Calculated properties

When rock-salt GaN (+0.75% biaxial strain in the (110) plane) is calculated with N12, the E(ε) − E(0) is 1.232 meV/atom and the average in-plane normal stress (+ tensile, − compressive) is 4.042 GPa.